{"formula": "antipolar orthorhombic (Pbca) HfO2 with Y on 6.25% of the cation sites and compensating vacancies on 1.56% of the O sites, with the dopants filling adjacent cation planes in turn, normal to the polar phase's b axis", "case": "supercell of Hf₃₀Y₂O₆₃, σij = 0 for all components", "xc": "r2SCAN+rVV10", "effective coordination number of Y": 6.4, "mean bond length of Y [Å]": 2.257, "effective coordination number of Hf": 6.7, "mean bond length of Hf [Å]": 2.131, "effective coordination number of O": 3.4, "mean bond length of O [Å]": 2.134}
{"formula": "tetragonal P42/nmc Hf₀.₅Zr₀.₅O₂ with Y substituting 12.5% of the cation sites and charge-compensating vacancies on 3.12% of the O sites", "case": "epitaxially strained to the (001) plane of the polar phase at 0% biaxial strain, in its own lowest-energy orientation, single Hf₁₄Zr₁₄Y₄O₆₂ SQS", "xc": "r2SCAN+rVV10", "remark": "the tetragonal cell is distorted, and is tetragonal only on average", "effective coordination number of Y": 7.7, "mean bond length of Y [Å]": 2.331, "effective coordination number of Hf": 6.5, "mean bond length of Hf [Å]": 2.134, "effective coordination number of Zr": 6.5, "mean bond length of Zr [Å]": 2.144}
{"formula": "Pca2₁ HfO₂ with 18.8% Y on cation sites, compensated by vacancies on 4.69% of O sites", "case": "fully relaxed, single Hf₂₆Y₆O₆₁ SQS", "xc": "r2SCAN+rVV10", "remark": "the polar phase is strongly distorted", "effective coordination number of Y": 7.0, "mean bond length of Y [Å]": 2.300, "effective coordination number of Hf": 6.5, "mean bond length of Hf [Å]": 2.127, "effective coordination number of O": 3.4, "mean bond length of O [Å]": 2.149}
{"formula": "yttrium- and germanium-doped HfO₂ in the nonpolar Pbcn o-phase (12.5% and 6.25% of cation sites, respectively) with a compensating oxygen deficiency of 3.12% of the O sites", "case": "fully relaxed, single Hf₂₆Y₄Ge₂O₆₂ SQS", "xc": "r2SCAN+rVV10", "effective coordination number of Y": 5.1, "mean bond length of Y [Å]": 2.193, "effective coordination number of Hf": 5.7, "mean bond length of Hf [Å]": 2.078, "effective coordination number of Ge": 4.9, "mean bond length of Ge [Å]": 1.845}
{"formula": "HfO₂:Y,Ce (P21/c monoclinic), Y on 12.5% and Ce on 6.25% of cation sites, compensating vacancies on 3.12% of O sites", "case": "fully relaxed, single Hf₂₆Y₄Ce₂O₆₂ SQS", "xc": "r2SCAN+rVV10", "effective coordination number of Y": 6.6, "mean bond length of Y [Å]": 2.272, "effective coordination number of Hf": 6.5, "mean bond length of Hf [Å]": 2.121, "effective coordination number of Ce": 6.7, "mean bond length of Ce [Å]": 2.268}
{"formula": "polar Pca2₁ ZrO₂ with cation-site fractions of 6.25% Y and 6.25% Nb", "case": "(001)-oriented film at +2% biaxial strain, single Zr₂₈Y₂Nb₂O₆₄ special quasirandom structure", "xc": "r2SCAN+rVV10", "effective coordination number of Y": 6.7, "mean bond length of Y [Å]": 2.282, "effective coordination number of Zr": 6.5, "mean bond length of Zr [Å]": 2.154, "effective coordination number of Nb": 5.9, "mean bond length of Nb [Å]": 2.030}
{"formula": "non-polar orthorhombic (Pbcn) HfO2 with Y on 12.5% of the cation sites and F on 6.25% of the anion sites", "case": "stress-free, one quasi-random Hf28Y4O60F4 cell", "xc": "r2SCAN+rVV10", "effective coordination number of Y": 6.2, "mean bond length of Y [Å]": 2.247, "effective coordination number of Hf": 5.8, "mean bond length of Hf [Å]": 2.082, "effective coordination number of O": 2.9, "mean bond length of O [Å]": 2.089}
{"formula": "tetragonal P42/nmc Hf₀.₅Zr₀.₅O₂ with Y substituting 6.25% of the cation sites and charge-compensating vacancies on 1.56% of the O sites", "case": "epitaxially strained to the (111) plane of the polar phase at -2% biaxial strain, in its own lowest-energy orientation, single Hf₁₅Zr₁₅Y₂O₆₃ SQS", "xc": "r2SCAN+rVV10", "remark": "the tetragonal cell is distorted, and is tetragonal only on average", "effective coordination number of Y": 7.6, "mean bond length of Y [Å]": 2.310, "effective coordination number of Hf": 6.6, "mean bond length of Hf [Å]": 2.126, "effective coordination number of Zr": 6.7, "mean bond length of Zr [Å]": 2.153}
{"formula": "polar orthorhombic (space group No. 29) ZrO₂ co-substituted with Y (6.25% of cation sites) and Ti (3.12% of cation sites) plus compensating O-site vacancies (1.56% of O sites)", "case": "fully relaxed, single Zr₂₉Y₂TiO₆₃ SQS", "xc": "r2SCAN+rVV10", "effective coordination number of Y": 6.8, "mean bond length of Y [Å]": 2.272, "effective coordination number of Zr": 6.7, "mean bond length of Zr [Å]": 2.144, "effective coordination number of Ti": 5.6, "mean bond length of Ti [Å]": 1.987}
{"formula": "tetragonal (P42/nmc) ZrO₂ co-doped with 3.12 at.% Y and 3.12 at.% Ta (cation basis)", "case": "fully relaxed, single Zr₃₀YTaO₆₄ SQS", "xc": "r2SCAN+rVV10", "effective coordination number of Y": 7.7, "mean bond length of Y [Å]": 2.297, "effective coordination number of Zr": 6.7, "mean bond length of Zr [Å]": 2.155, "effective coordination number of Ta": 4.4, "mean bond length of Ta [Å]": 1.938}
{"formula": "tetragonal P42/nmc ZrO₂ with Y substituting 6.25% of the cation sites and charge-compensating vacancies on 1.56% of the O sites", "case": "epitaxially strained to the (001) plane of the polar phase at -2% biaxial strain, in its own lowest-energy orientation, single Zr₃₀Y₂O₆₃ SQS", "xc": "r2SCAN+rVV10", "effective coordination number of Y": 7.8, "mean bond length of Y [Å]": 2.302, "effective coordination number of Zr": 6.9, "mean bond length of Zr [Å]": 2.150, "effective coordination number of O": 3.5, "mean bond length of O [Å]": 2.159}
{"formula": "ZrO₂ in the monoclinic P21/c structure, Y content 6.25% of cation sites, oxygen-vacancy content 1.56% compensating and 1.56% uncompensated, per oxygen site", "case": "fully relaxed, single Zr₃₀Y₂O₆₂ SQS", "xc": "r2SCAN+rVV10", "effective coordination number of Y": 6.8, "mean bond length of Y [Å]": 2.270, "effective coordination number of Zr": 6.5, "mean bond length of Zr [Å]": 2.137, "effective coordination number of O": 3.4, "mean bond length of O [Å]": 2.144}
{"formula": "tetragonal (P42/nmc) ZrO₂ co-doped with 6.25 at.% Y and 6.25 at.% Ta (cation basis)", "case": "fully relaxed, single Zr₂₈Y₂Ta₂O₆₄ SQS", "xc": "r2SCAN+rVV10", "effective coordination number of Y": 7.7, "mean bond length of Y [Å]": 2.308, "effective coordination number of Zr": 6.7, "mean bond length of Zr [Å]": 2.153, "effective coordination number of Ta": 4.9, "mean bond length of Ta [Å]": 1.959}
{"formula": "monoclinic (P21/c) HfO2 with Y on 3.12% of the cation sites and Nb on 3.12% of the cation sites", "case": "stress-free, one quasi-random Hf30YNbO64 cell", "xc": "r2SCAN+rVV10", "effective coordination number of Y": 6.8, "mean bond length of Y [Å]": 2.246, "effective coordination number of Hf": 6.7, "mean bond length of Hf [Å]": 2.126, "effective coordination number of Nb": 6.5, "mean bond length of Nb [Å]": 2.043}
{"formula": "polar orthorhombic ZrO₂ (space group Pca2_1) with compensating V_O on 3.12% of O sites and Y on 12.5% of cation sites, the dopants filling adjacent cation planes normal to the b axis in turn", "case": "supercell of Zr₂₈Y₄O₆₂, σij = 0 for all components", "xc": "r2SCAN+rVV10", "remark": "the polar phase is strongly distorted", "effective coordination number of Y": 6.9, "mean bond length of Y [Å]": 2.287, "effective coordination number of Zr": 6.5, "mean bond length of Zr [Å]": 2.141, "effective coordination number of O": 3.4, "mean bond length of O [Å]": 2.154}
{"formula": "FE-phase HfO₂ (Pca21) with [Y] = 12.5% of cation sites, compensating [V_O] = 3.12% of O sites and the dopants filling consecutive cation c-planes one by one", "case": "supercell of Hf₂₈Y₄O₆₂, σij = 0 for all components", "xc": "r2SCAN+rVV10", "remark": "a more distorted form of the stress-free polar phase is lower", "effective coordination number of Y": 6.3, "mean bond length of Y [Å]": 2.260, "effective coordination number of Hf": 6.6, "mean bond length of Hf [Å]": 2.129, "effective coordination number of O": 3.4, "mean bond length of O [Å]": 2.140}
{"formula": "tetragonal (P42/nmc) HfO2 with Y on 12.5% of the cation sites and compensating vacancies on 3.12% of the O sites", "case": "stress-free, one quasi-random Hf28Y4O62 cell", "xc": "r2SCAN+rVV10", "remark": "the tetragonal cell is distorted, and is tetragonal only on average", "effective coordination number of Y": 7.8, "mean bond length of Y [Å]": 2.332, "effective coordination number of Hf": 6.7, "mean bond length of Hf [Å]": 2.135, "effective coordination number of O": 3.5, "mean bond length of O [Å]": 2.154}
{"formula": "Y-Ta co-doped Pbcn HfO₂ (12.5 cat.% Y, 12.5 cat.% Ta)", "case": "fully relaxed, single Hf₂₄Y₄Ta₄O₆₄ SQS", "xc": "r2SCAN+rVV10", "effective coordination number of Y": 5.8, "mean bond length of Y [Å]": 2.220, "effective coordination number of Hf": 5.8, "mean bond length of Hf [Å]": 2.081, "effective coordination number of Ta": 5.6, "mean bond length of Ta [Å]": 1.982}
{"formula": "Pca2₁ Hf₀.₅Zr₀.₅O₂ with 18.8% Y on cation sites, compensated by vacancies on 4.69% of O sites", "case": "fully relaxed, single Hf₁₃Zr₁₃Y₆O₆₁ SQS", "xc": "r2SCAN+rVV10", "remark": "the polar phase is strongly distorted; a more distorted form of the stress-free polar phase is lower", "effective coordination number of Y": 6.6, "mean bond length of Y [Å]": 2.275, "effective coordination number of Hf": 6.4, "mean bond length of Hf [Å]": 2.122, "effective coordination number of Zr": 6.5, "mean bond length of Zr [Å]": 2.142}
{"formula": "non-polar orthorhombic (Pbcn) Hf0.5Zr0.5O2 with Y on 6.25% of the cation sites and Ta on 6.25% of the cation sites", "case": "stress-free, one quasi-random Hf14Zr14Y2Ta2O64 cell", "xc": "r2SCAN+rVV10", "effective coordination number of Y": 5.9, "mean bond length of Y [Å]": 2.226, "effective coordination number of Hf": 5.8, "mean bond length of Hf [Å]": 2.080, "effective coordination number of Zr": 5.8, "mean bond length of Zr [Å]": 2.095}
{"formula": "P21/c Hf₀.₅Zr₀.₅O₂ with 12.5% of the cations replaced by Y and 12.5% by Ta", "case": "fully relaxed, single Hf₁₂Zr₁₂Y₄Ta₄O₆₄ SQS", "xc": "r2SCAN+rVV10", "effective coordination number of Y": 6.7, "mean bond length of Y [Å]": 2.246, "effective coordination number of Hf": 6.7, "mean bond length of Hf [Å]": 2.131, "effective coordination number of Zr": 6.7, "mean bond length of Zr [Å]": 2.141}
{"formula": "TiO₂ (anatase, 16 f.u.) with Y on 1 of the Ti sites and 1 H in interstitial positions", "case": "lowest-energy configuration found, zero stress, space group Pm", "xc": "r2SCAN+rVV10", "remark": "not checked against measurements", "effective coordination number of Y": 5.9, "largest displacement of Y from its ideal site [Å]": 0.01, "largest displacement of O from its ideal site [Å]": 0.56, "mean bond length of H [Å]": 0.972, "shortest bond of H [Å]": 0.972, "effective coordination number of H": 1}
{"formula": "TiO₂:Y (rutile, 2 Y_Ti + 1 V_O in 8 f.u.)", "case": "lowest-energy config. found, fully strained (101) epi film on SnO₂, SG P1", "xc": "r2SCAN+rVV10", "remark": "not checked against measurements", "effective coordination number of Y": 5.9, "largest displacement of Y from its ideal site [Å]": 0.16, "largest displacement of O from its ideal site [Å]": 0.28}
{"formula": "polar orthorhombic (space group No. 29) ZrO₂ co-substituted with Y (6.25% of cation sites) and Sc (6.25% of cation sites) plus compensating O-site vacancies (3.12% of O sites)", "case": "fully relaxed, single Zr₂₈Y₂Sc₂O₆₂ SQS", "xc": "r2SCAN+rVV10", "remark": "a more distorted form of the stress-free polar phase is lower", "effective coordination number of Y": 6.6, "mean bond length of Y [Å]": 2.280, "effective coordination number of Zr": 6.5, "mean bond length of Zr [Å]": 2.140, "effective coordination number of Sc": 6.1, "mean bond length of Sc [Å]": 2.124}
{"formula": "tetragonal (P42/nmc) Hf₀.₅Zr₀.₅O₂ co-doped with La on 3.12% and Y on 3.12% of the cation sites, with compensating vacancies on 1.56% of the O sites", "case": "fully relaxed, single Hf₁₅Zr₁₅LaYO₆₃ SQS", "xc": "r2SCAN+rVV10", "remark": "the tetragonal cell is distorted, and is tetragonal only on average", "effective coordination number of Y": 7.8, "mean bond length of Y [Å]": 2.315, "effective coordination number of O": 3.4, "mean bond length of O [Å]": 2.149}
{"formula": "P21/c HfO₂ with 6.25% of the cations replaced by Y and 6.25% by Nb", "case": "fully relaxed, single Hf₂₈Y₂Nb₂O₆₄ SQS", "xc": "r2SCAN+rVV10", "effective coordination number of Y": 6.7, "mean bond length of Y [Å]": 2.246, "effective coordination number of Hf": 6.7, "mean bond length of Hf [Å]": 2.127, "effective coordination number of Nb": 6.5, "mean bond length of Nb [Å]": 2.043}
{"formula": "polar orthorhombic (space group No. 29) Hf₀.₅Zr₀.₅O₂ co-substituted with Y (6.25% of cation sites) and Gd (6.25% of cation sites) plus compensating O-site vacancies (3.12% of O sites)", "case": "fully relaxed, single Hf₁₄Zr₁₄Y₂Gd₂O₆₂ SQS", "xc": "r2SCAN+rVV10", "effective coordination number of Y": 6.8, "mean bond length of Y [Å]": 2.289, "effective coordination number of Hf": 6.5, "mean bond length of Hf [Å]": 2.122, "effective coordination number of Zr": 6.6, "mean bond length of Zr [Å]": 2.143}